Computed values

Al₂GaSc₃N₆ (Cm) / DFT-r2SCAN / hole effective mass (harmonic mean over directions) 1.545 m_0
HfNbTi2O8 (Pm) / DFT-PBE / magnetic moment 0.06 μB per atom